a Ga vacancy near the interface of Al2O3 on In0.5Ga0.5As(110), 1.0 Å into the In0.5Ga0.5As from interface 1, the upper (110) face of In0.5Ga0.5As against Al2O3, at a site bonded to 3 As + 1 O / r2SCAN (remark: one site in one model; the defect moves or rebonds away from this site; includes a wider rearrangement of the stack; not converged with the cell's size; the same calculation in HSE06 missed its lab check) / Fermi level position above the In0.5Ga0.5As VBM where the stable charge state changes between +1 and -1: 0.03 eV
In_P point defect near the interface of a coherent In0.5Ga0.5As epilayer on InP(001), 8.1 Å from interface 1 on the InP side, site with 4 In neighbors / HSE06 (remark: one site in one model; one charge is only metastable; not converged with the cell's size; this method missed its lab check) / Fermi level position above the In0.5Ga0.5As VBM where the stable charge state changes between +2 and +1: -0.22 eV / thermodynamic transition level (+2/+1), energy below the conduction band edge of In0.5Ga0.5As: 0.73 eV / Fermi level position above the InP VBM where the stable charge state changes between +2 and +1: 0.24 eV / thermodynamic transition level (+2/+1), energy below the conduction band edge of InP: 1.08 eV